{"formula": "H-terminated Si(111) (one H per top-layer Si atom)", "case": "surface Si atom (bonded to H and 3 Si; 1.0 Å below the adsorbate-free surface's top heavy atom) beside reacted H2O2 (split into 2 × OH (on Si)), areal coverage of 0.87 per square nanometer", "xc": "r2SCAN on r2SCAN+rVV10 geometries", "remark": "other products may be lower", "ground-state q_Bader(Si) [e]": 0.40, "QTAIM charge of Si in the presence of the core hole, including the hole's charge [e]": -0.89}
{"formula": "quartz (silica)", "sg": "#154", "case": "oxygen vacancy (VO), net charge 0 e", "xc": "r²SCAN", "remark": "the vacancy's electrons may be shared out unevenly", "q_Bader(Si) for one atom 4.0 Å from the defect center [e]": 3.23, "q_Bader(O) for one atom 5.2 Å from the defect center [e]": -1.62}